Computed values

r2SCAN gives Sn4SeS3Te4 [Cm] (remark: doubtful: it includes the strain energy of another functional's geometry) a formation energy per atom of -0.26 eV/atom.
HSE06 gives the (100) face of silver tin telluride Ag2SnTe3 [Cmc2_1] (film thickness 20.2 Å) a surface formation energy of 0.12 J/m^2.
PBEsol predicts that the (11-20) face of TaMo3C2N2 [P-6m2] (film thickness 5.8 Å) has a density of states within about 0.2 eV of the Fermi energy of 0.661 states/eV per atom.
sX-LDA predicts that CdPbHg6Se8 [Pm] has a computed Eg of 0.36 eV.